When an unsupported 2-cation-layer (010) slab cleaved from ferroelectric o-ZrO2 (Pca21) (polar axis c, bare) is calculated with r2SCAN on r2SCAN+rVV10 geometries (remark: not checked against measurements; the film left that phase as it relaxed, and what it became depends on the search), the surface excess energy per unit area relative to the parent crystal, averaged over both sides is 1.315 J/m2, the E − E(bulk monoclinic P21/c) is 1149.9 meV per cation and the magnitude of the vacuum potential step across the slab is 0.00 eV.
We ran one-shot HSE06 on r2SCAN+rVV10 orbitals and geometries on an m-HfO2 (-101) slab in vacuum (P21/c, 4 cation layers) (bare) (remark: not checked against measurements; the film left that phase as it relaxed, and what it became depends on the search) and found that its surface excess energy per unit area relative to the parent crystal, averaged over both sides is 1.409 J/m2 and its E − E(bulk monoclinic P21/c) is 762.6 meV per cation.
When an unsupported 8-cation-layer (101) slab cleaved from ferroelectric o-Hf0.5Zr0.5O2 (Pca21) (polar axis c, Hf and Zr in alternate planes, at +3% biaxial strain, bare) is calculated with one-shot HSE06 on r2SCAN+rVV10 orbitals and geometries (remark: not checked against measurements; includes the effect of the field from its faces' net charge; it may have no barrier to the lower form; only metastable), the surface excess energy per unit area, averaged over both sides and referenced to the equally strained crystal is 1.590 J/m2 and the relative energy (unstrained monoclinic P21/c bulk taken as zero) is 611.8 meV per cation.
We ran PBEsol on r2SCAN+rVV10 geometries on a free-standing (100) film of 2 cation layers cut from body-centred tetragonal (P42/mnm) AlN (indexed on a 5.3 × 5.3 × 3.1 Å cell, bare) (remark: not checked against measurements; the film left that phase as it relaxed, and what it became depends on the search) and found that its surface excess energy per unit area relative to the parent crystal, averaged over both sides is 1.423 J/m2, its excess energy over wurtzite bulk (P63mc) is 802.0 meV per cation and its magnitude of the vacuum potential step across the slab is 0.00 eV.